Ba2Au6Ga (P-3m1) / r2SCAN / field gradient Vzz (Ba): -3.00 ×10²¹ V/m² / field gradient's asymmetry (Ba): 0.00 / quadrupole coupling size (Ba): 17.1 MHz / highest NQR line (Ba): 8.55 MHz / field gradient Vzz (Ga): -0.65 ×10²¹ V/m² / field gradient's asymmetry (Ga): 0.00
HfTe (I41md) / r2SCAN / field gradient Vzz (Hf): 3.25 ×10²¹ V/m² / field gradient's asymmetry (Hf): 0.04 / quadrupole coupling size (Hf): 265 MHz / highest NQR line (Hf): 56.8 MHz / field gradient Vzz (Te): 3.52 ×10²¹ V/m² / field gradient's asymmetry (Te): 0.74
lanthanum monogermanide (Cmcm) / r2SCAN / field gradient Vzz (La): -3.38 ×10²¹ V/m² / field gradient's asymmetry (La): 0.93 / quadrupole coupling size (La): 16.8 MHz / highest NQR line (La): 3.27 MHz / field gradient Vzz (Ge): -10.9 ×10²¹ V/m² / field gradient's asymmetry (Ge): 0.47
Sc2RuCu (P4/mmm) / r2SCAN / field gradient Vzz (Sc): 2.23 ×10²¹ V/m² / field gradient's asymmetry (Sc): 0.63 / quadrupole coupling size (Sc): 11.9 MHz / highest NQR line (Sc): 2.44 MHz / field gradient Vzz (Ru): -8.68 ×10²¹ V/m² / field gradient's asymmetry (Ru): 0.00
KHC3O2 (P21/c) / r2SCAN / field gradient Vzz (K): 0.67 ×10²¹ V/m² / field gradient's asymmetry (K): 0.33 / quadrupole coupling size (K): 0.981 MHz / highest NQR line (K): 0.500 MHz / field gradient Vzz (H): 2.80 ×10²¹ V/m² / field gradient's asymmetry (H): 0.11
Mo2NiRh (Pmmn) / r2SCAN / field gradient Vzz (Mo): -5.53 ×10²¹ V/m² / field gradient's asymmetry (Mo): 0.59 / quadrupole coupling size (Mo): 2.94 MHz / highest NQR line (Mo): 0.833 MHz / field gradient Vzz (Ni): 0.91 ×10²¹ V/m² / field gradient's asymmetry (Ni): 0.18
MgCu4Zn8 (I4/m) / r2SCAN / field gradient Vzz (Mg): 0.11 ×10²¹ V/m² / field gradient's asymmetry (Mg): 0.00 / quadrupole coupling size (Mg): 0.542 MHz / highest NQR line (Mg): 0.163 MHz / field gradient Vzz (Cu): -1.09 ×10²¹ V/m² / field gradient's asymmetry (Cu): 0.70
C11H6F5NO2 (P-1) / r2SCAN+rVV10 / field gradient Vzz (N): -9.55 ×10²¹ V/m² / field gradient's asymmetry (N): 0.20 / quadrupole coupling size (N): 4.72 MHz / highest NQR line (N): 3.77 MHz
Y3RhPt2InSn2 (Amm2) / r2SCAN / field gradient Vzz (Rh): 8.37 ×10²¹ V/m² / field gradient's asymmetry (Rh): 0.14 / field gradient Vzz (In): -4.29 ×10²¹ V/m² / field gradient's asymmetry (In): 0.48 / quadrupole coupling size (In): 80.2 MHz / highest NQR line (In): 13.1 MHz
HfZr4 (Imma) / r2SCAN / field gradient Vzz (Hf): 7.81 ×10²¹ V/m² / field gradient's asymmetry (Hf): 0.47 / quadrupole coupling size (Hf): 637 MHz / highest NQR line (Hf): 133 MHz
SrCu3Au2 (P6/mmm) / r2SCAN / field gradient Vzz (Sr): 9.35 ×10²¹ V/m² / field gradient's asymmetry (Sr): 0.00 / quadrupole coupling size (Sr): 68.9 MHz / highest NQR line (Sr): 11.5 MHz / field gradient Vzz (Cu): 5.44 ×10²¹ V/m² / field gradient's asymmetry (Cu): 0.29
KNaOsO4 (I-4) / r2SCAN / field gradient Vzz (K): 0.65 ×10²¹ V/m² / field gradient's asymmetry (K): 0.00 / quadrupole coupling size (K): 0.946 MHz / highest NQR line (K): 0.473 MHz / field gradient Vzz (Na): 0.31 ×10²¹ V/m² / field gradient's asymmetry (Na): 0.00